Crystal, Case, Method, Remark, "E_m of the Sc–vacancy complex on Rh sites, ∥ [-101] [eV]", "E_m of the Sc–vacancy complex on Rh sites, ∥ [1-21] [eV]"
lateral Sc diffusion within the coincidence-lattice interface of Rh(111) on Ti-terminated TiN(111), "surface cell ratio 16:13, misorientation 13.9°, ε1 = -0.4% and ε2 = -0.4% in TiN", GGA-PBEsol, "the same calculation in r2SCAN missed its lab check; an idealized interface; metastable, as the host can rebuild around the defect", 2.08, 2.08